We ran ωB97M-V//ωB97X-D3(BJ) on gaseous Hf(vinyl)Cl3 (name: trichloro(vinyl)hafnium) and found that its proportion of C 2p character in the vertically ionised molecular orbital is 86 %, its proportion of Cl 3p character in the vertically ionised molecular orbital is 7 %, its hole-orbital weight outside the occupied free-atom shells (vertical ionization) is 4 % and its √⟨r²⟩ of the orbital emptied upon vertical ionization is 1.6 Å. When gaseous ZnCl(hfac) (name: chloro(hexafluoroacetylacetonato)zinc) is calculated with ωB97M-V//ωB97X-D3(BJ), the proportion of C 2p character in the vertically ionised molecular orbital is 55 %, the proportion of O 2p character in the vertically ionised molecular orbital is 38 %, the hole-orbital weight outside the occupied free-atom shells (vertical ionization) is 4 % and the √⟨r²⟩ of the orbital emptied upon vertical ionization is 1.8 Å. We ran ωB97M-V//ωB97X-D3(BJ) on gaseous AlEt3 (name: triethylaluminium) and found that its proportion of C 2p character in the vertically ionised molecular orbital is 72 %, its proportion of H 1s character in the vertically ionised molecular orbital is 13 %, its proportion of Al 3p character in the vertically ionised molecular orbital is 10 % and its √⟨r²⟩ of the orbital emptied upon vertical ionization is 2.1 Å. When gaseous GaMe3(SMe2) (name: (dimethyl sulfide)trimethylgallium) is calculated with ωB97M-V//ωB97X-D3(BJ), the proportion of C 2p character in the vertically ionised molecular orbital is 74 %, the proportion of Ga 4p character in the vertically ionised molecular orbital is 10 %, the proportion of H 1s character in the vertically ionised molecular orbital is 6 %, the proportion of C 2s character in the vertically ionised molecular orbital is 5 % and the √⟨r²⟩ of the orbital emptied upon vertical ionization is 2.0 Å.